Computed values

crystal, space group, system, theory, lattice constant a [Å], lattice constant c [Å], mean distance from the doped site to its 8 nearest neighbours [Å], change in volume per atom [%]
MnFeCo2, P4/mmm, "zinc substituting for iron, substitution level 1/8", r2SCAN meta-GGA, 4.025, 2.843, 2.498, 0.263